Calculated properties

WC run on barium aluminum hafnium oxide (BaAl₂HfO₆) (No. 123) finished: calculated lowest direct band-gap energy E_dir = 2.513 eV
DFT (PBEsol) run on ZnCd₅Se₃Te₃ (No. 6) (remark: doubtful: the gap is so narrow that the bands may be crossed or inverted) finished: calculated lowest direct band-gap energy E_dir = 0.141 eV
r2SCAN-L run on scandium carbide (Sc₄C₃) (No. 220), (110) biaxial strain, ε = -1.6% finished: calculated lowest direct band-gap energy E_dir = 0.413 eV
hybrid DFT (HSE06) run on GaAlPAs (No. 25), (100) biaxial strain, ε = +1.5% finished: calculated lowest direct band-gap energy E_dir = 2.118 eV
HSE06+D3(BJ) run on C₆H₅NS₃ (No. 11), at a pressure of 1 GPa finished: calculated lowest direct band-gap energy E_dir = 1.908 eV, directionally averaged hole effective mass (harmonic mean) = 1.782 m_0
SCAN0 run on Ag₄In₄S₆TeSe (No. 1) finished: calculated lowest direct band-gap energy E_dir = 2.155 eV
r2SCAN+D3(BJ) run on gamma-indium monoselenide (No. 160), (10-10) biaxial strain, ε = +2.4% finished: calculated lowest direct band-gap energy E_dir = 0.853 eV; vs measured: unstrained InSe (rhombohedral, R3m): smallest direct gap = 1.35 eV
DFT (PBEsol) run on K2PbCl4 (C2/m) finished: calculated lowest direct band-gap energy E_dir = 3.369 eV
DD-r2SCANH run on Sc₂Ga₄AlInO₁₂ (No. 5) finished: calculated lowest direct band-gap energy E_dir = 5.663 eV
GW (G₀W₀@HSE06) run on Ge2S3Se (Cm) finished: calculated lowest direct band-gap energy E_dir = 3.893 eV
PBE0 run on palladium tin selenide (PdSnSe₄) (No. 12), initial symmetry C2/m finished: calculated lowest direct band-gap energy E_dir = 1.426 eV
SCAN run on magnesium tungsten oxide (Mg₂WO₅) (No. 63) finished: calculated lowest direct band-gap energy E_dir = 3.167 eV